First-principles data

[DFT (r2SCAN)] CaMgZn2Se4 [Amm2, No. 38] (remark: doubtful: the cell and its end members may not have kept one structure): E_mix (ref. MgZnSe2 and CaZnSe2, both Cmmm) = 16.18 meV/atom